α-cristobalite SiO2(101) with 4.9 single silanols per nm², V atom (in Cl2H2NV; bonded to N and 2 Cl, and to O of the surface) of the adsorbed product of the step O-VCl3* + NH3 → O-VCl2(NH2)* + HCl (earlier: VCl4 binds at O-H and loses Cl as HCl), coverage 0.61 per nm² / HSE06 ΔSCF on r2SCAN+rVV10 geometries (remark: not checked against measurements; the product may have lower forms; less sure, as electrons probably drifted into a level that the hole pulls down; about the mean of a spin-split line; less sure for a transition metal in a compound) / V 2p3/2 binding energy shift vs. gaseous VOCl<sub>3</sub> (reference V bonded to O and 3 Cl) -2.56 eV